1. Y4SiGeS2 (I-4m2): HSEsol (remark: doubtful: the average over energy may be far from the value at the Fermi level itself, and can even change the other way) D(E) averaged from about 0.2 eV below to about 0.2 eV above E_F 0.130 states/eV per atom
2. Hf2Mn3Ir (R-3m), -1% biaxial strain in the (11-20) plane: HSE06 (remark: not the ground state) D(E) averaged from about 0.2 eV below to about 0.2 eV above E_F 0.370 states/eV per atom, spin polarisation of the electronic states near the Fermi level 1.63 %, maximum local spin moment 3.737 μB, elastic strain energy 3.063 meV/atom, average in-plane normal stress (+ tensile, − compressive) -3.026 GPa